We ran r2SCAN+rVV10 with HSE06 band edges on a Se antisite on the In site in orthorhombic In2BaSe4 (Fddd) (site multiplicity 32, Wyckoff letter h, frac. coords 0.09 0.3 0.25) (remark: further charges may be stable) and found that its PL FWHM (300 K, electron capture, initial charge 0) is 0.51 eV. We ran r2SCAN+rVV10 on the (100) surface of Ag2HgSnSe4 (Pmn21) (ending in AgSe over HgSnSe2) and found that its azimuthally averaged tensile surface stress is 0.2 N/m. We ran hybrid DFT (HSE06) on the (01-15) facet of rhombohedral V2Ca2SrO8 (R-3) (outermost layer O, subsurface O and O, from the bulk band edges) and found that its E_vac − E_VBM is 8.3 eV. When substitutional Ca on the La site in monoclinic La2O6S (C2/c) (growth conditions giving the lowest defect formation energy) is calculated with r2SCAN with HSE06 band edges (remark: further charges may be stable), the defect formation energy E^f for a mid-gap Fermi level is -0.48 eV. We ran r2SCAN with HSE06 band edges on interstitial O in CsBa2Ta3O10 (P4/mmm) (in the growth that favours it most) and found that its formation energy E_f of the defect with charge +2 for a Fermi level at the top of the valence band is -0.27 eV, its formation energy E_f of the defect with charge +1 for a Fermi level at the top of the valence band is 0.41 eV, its formation energy E_f of the defect with charge 0 for a Fermi level at the top of the valence band is 1.88 eV, its formation energy E_f of the defect with charge -1 for a Fermi level at the top of the valence band is 5.29 eV and its formation energy E_f of the defect with charge -2 for a Fermi level at the top of the valence band is 7.67 eV. When the (101) facet of tetragonal NbLa2O5 (I4/m) (outermost layer O, subsurface La, from the bulk band edges) is calculated with hybrid DFT (HSE06), the E_vac − E_VBM is 5.5 eV. We ran r2SCAN with HSE06 band edges on a La interstitial in monoclinic La2SiO5 and found that its ZPL energy for hole capture by the +2 charge state is 4.38 eV, its lattice reorganization energy λ (h⁺ capture, initial q = +2) is 0.76 eV, its avg. phonon energy (h⁺ capture at q = +2) is 56 meV, its lower bound to the Huang-Rhys S factor for hole capture at a centre in charge state +2 is 13.6, its crossing-point barrier for nonradiative multiphonon hole capture by the center in charge state +2 is 4.27 eV and its emission peak energy for radiative hole capture in charge state +2 is 3.61 eV. When the (0001) facet of hexagonal Pt2LaB (P6222) (outermost layer LaPt2, subsurface B) is calculated with DFT (r2SCAN), the workfunction is 3.4 eV. When a defect pair of a missing Ga atom and substitutional Ca on the Ga site in monoclinic Ga2O3 is calculated with DFT (r2SCAN) (remark: Ca_Ga–v_Ga(+3) can rearrange into a lower defect; the host may rearrange around Ca_Ga–v_Ga(+3); Ca_Ga–v_Ga(0) can rearrange into a lower defect; Ca_Ga–v_Ga can rearrange into a lower defect), the (3+/0) charge transition level above the VBM is -0.57 eV. When the (11-20) facet of rhombohedral PtCa4O6 (R-3c) (outermost layer Ca2O2, subsurface Ca, from the bulk band edges) is calculated with DFT (r2SCAN), the E_vac − E_VBM is 4.0 eV. We ran DFT (r2SCAN) on the (001) surface of Zr4N (Cmce) (ending in half a plane of N over Zr) and found that its azimuthally averaged tensile surface stress is 1.0 N/m. When substitutional Al on the Zn site in monoclinic Sn2Zn2AsP3 (C2) is calculated with hybrid DFT (HSE06), the (+/0) charge transition level above the VBM is 1.39 eV and the (+/0) charge transition level below the CBM is 0.00 eV. We ran r2SCAN with HSE06 band edges on substitutional N on the Te site in monoclinic Al2Cu2TeS3 (C2) (growth conditions giving the lowest defect formation energy) (remark: further charges may be stable) and found that its formation energy E_f of the defect with charge 0 for a Fermi level at the top of the valence band is 2.65 eV and its formation energy E_f of the defect with charge -1 for a Fermi level at the top of the valence band is 3.18 eV. We ran r2SCAN+rVV10 on a disordered solid solution of Mo0.25W0.75Se2 (P63/mmc) and found that its heat of mixing is -1.0 meV per atom, its regular solution parameter Ω is -0.016 eV per shared site, its crystallographic density Dx is 8.56 g/cm^3 and its departure of the cell volume from Vegard's law (positive if larger) is 0.0 %. We ran DFT (r2SCAN) on a defect pair of a missing Ga atom and substitutional Li on the Zn site in monoclinic ZnGaInO4 (P2/m) (atomically ordered alloy) (remark: Li_Zn–v_Ga(-4) can rearrange into a lower defect; Li_Zn–v_Ga(-4) may not be converged; Li_Zn–v_Ga can rearrange into a lower defect; v_Ga can rearrange into a lower defect) and found that its binding energy Eb ((Li_Zn-v_Ga)′′′′ formed from Li_Zn′ + v_Ga′′′, energy cost of separating the pair) is -1.14 eV. When the (10-1) facet of monoclinic Cu5YBa2S6 (C2/m) (outermost layer Cu, subsurface 2 S) is calculated with DFT (r2SCAN), the out-of-plane displacement of outer copper atoms (positive away from the slab centre) is -0.37 Å.